DFT results

r²SCAN+rVV10 run on clean GaAs(001)-c(4×4)β, strained by −3.0% in its plane, neutral Zn atom on Ga's site, 1.20 nm² cell finished: mean length of the Zn atom's bonds to the host (in the third atomic layer) = 2.45 Å, mean length of the Zn atom's bonds to the host (in the fifth atomic layer) = 2.41 Å, mean length of the Zn atom's bonds to the host (in the seventh atomic layer) = 2.41 Å, mean length of the Zn atom's bonds to the host (in the ninth atomic layer) = 2.40 Å